| Compound | System | Method | Highest harmonic wavenumber [cm-1] |
|---|---|---|---|
| [Pt(C$_{3}$H$_{4}$N$_{2}$)(OH)$_{4}$(H$_{2}$O)]⁰(aq) | octahedral, singlet, ligand bound by 1 ring N, protonated at ring N; ligand, in any protonation state: imidazole | B3LYP-D4/C-PCM with no outer waters | 3781 |
| [Au(C$_{2}$O$_{4}$)$_{2}$]− in water | square planar, singlet, ligand bound by 4 carboxyl O; ligand, in any protonation state: oxalate | B3LYP-D4/C-PCM with no outer waters | 1780 |
| [Ga(C$_{3}$H$_{2}$O$_{4}$)$_{3}$]3− in water | octahedral, singlet, ligand bound by 6 carboxyl O; ligand, in any protonation state: malonate | B3LYP-D4/C-PCM with no outer waters | 3162 |
| aqueous [Ti(C2H6O7P2)(H2O)4]⁺ | octahedral, doublet, ligand bound by 2 phosphoryl O, protonated at alcohol O and phosphoryl O ×2; ligand, in any protonation state: 1-hydroxyethane-1,1-diphosphonate | B3LYP-D4/C-PCM with no outer waters | 3820 |
| [Hf(C$_{2}$H$_{4}$NO$_{2}$)(OH)(H$_{2}$O)$_{4}$]2+ (solvent: water) | pentagonal bipyramidal, singlet, ligand bound by 1 O on N and 1 carbonyl O, protonated at amide N; ligand, in any protonation state: acetohydroxamate | B3LYP-D4/C-PCM with no outer waters | 3904 |
| aqueous [Hf(C6H4NO2)(OH)3(H2O)2] | capped octahedral, singlet, ligand bound by 1 carboxyl O and 1 ring N; ligand, in any protonation state: picolinate | B3LYP-D4/C-PCM with no outer waters | 3831 |
| [Mn(H$_{2}$PO$_{4}$)(OH)(H$_{2}$O)$_{4}$]+ (solvent: water) | octahedral, quintet, ligand bound by 1 phosphoryl O, protonated at phosphoryl O ×2; ligand, in any protonation state: phosphate | B3LYP-D4/C-PCM with no outer waters | 3823 |
| [RuO$_{3}$(C$_{2}$H$_{5}$NO$_{2}$)(H$_{2}$O)]⁰(aq) | trigonal bipyramidal, triplet, ligand bound by 1 amine N, protonated at carboxyl O; ligand, in any protonation state: glycinate | B3LYP-D4/C-PCM with no outer waters | 3783 |
| [Co(C$_{2}$H$_{3}$O$_{2}$)$_{2}$(H$_{2}$O)$_{4}$]+ (solvent: water) | octahedral, singlet, ligand bound by 2 carboxyl O; ligand, in any protonation state: acetate | B3LYP-D4/C-PCM with no outer waters | 3778 |
| [TiCl$_{3}$(H$_{2}$O)$_{3}$]⁰(aq) | octahedral, doublet | B3LYP-D4/C-PCM with no outer waters | 3815 |
| [WCl$_{2}$(OH)$_{2}$(H$_{2}$O)$_{2}$]⁰(aq) | octahedral, triplet | B3LYP-D4/C-PCM with no outer waters | 3788 |
| [Sc(H$_{3}$SiO$_{4}$)$_{2}$(H$_{2}$O)$_{4}$]+ (solvent: water) | octahedral, singlet, ligand bound by 2 O, protonated at O ×6; ligand, in any protonation state: silicate | B3LYP-D4/C-PCM with no outer waters | 3838 |
| aqueous [Mn(C3H2O4)(H2O)4]⁺ | octahedral, quintet, ligand bound by 2 carboxyl O; ligand, in any protonation state: malonate | B3LYP-D4/C-PCM with no outer waters | 3827 |
| [Pt(NH$_{3}$)(OH)$_{4}$(H$_{2}$O)]⁰(aq) | octahedral, singlet | B3LYP-D4/C-PCM with no outer waters | 3779 |
| [Ag(C$_{2}$H$_{4}$NO$_{2}$)$_{2}$]− in water | distorted T-shaped, singlet, ligand bound by 2 amine N and 1 carboxyl O; ligand, in any protonation state: glycinate | B3LYP-D4/C-PCM with no outer waters | 3549 |
| aqueous [Au(C3H3O4)(H2O)3]²⁺ | square planar, singlet, ligand bound by 1 carboxyl O, protonated at carboxyl O; ligand, in any protonation state: malonate | B3LYP-D4/C-PCM with no outer waters | 3710 |